Computed values

Q: What does r2SCAN give for Ca2Mg3Pt2In intermetallic (Cm, no. 8) (remark: metallic, and in good metals electrons carry most of the heat)?
A: The bulk over shear modulus is 2.11, the longitudinal sound speed is 3.93 km/s, the transverse sound speed is 2.12 km/s, the mean sound speed is 2.36 km/s, the Debye temperature is 249 K and the minimum lattice thermal conductivity is 0.57 W/(m K).

Task: estimate the r2SCAN result for Tl3BS3 (P21/m, no. 11).
Answer: bulk over shear modulus 2.63, longitudinal sound speed 1.98 km/s, transverse sound speed 0.99 km/s, mean sound speed 1.12 km/s, Debye temperature 112 K and minimum lattice thermal conductivity 0.25 W/(m K)